Calculated properties

1. interstitial H near the SiO₂/Si(110) interface, 0.2 Å into the Si from interface 1, bonded to 1 Si at charge +1, bonded to 1 Si at charge -1: TASK (remark: one site in one model; one charge is only metastable; the same calculation in HSE06 missed its lab check) trap energy ET − EV for the +1/0 transition, referenced to the Si valence band 1.17 eV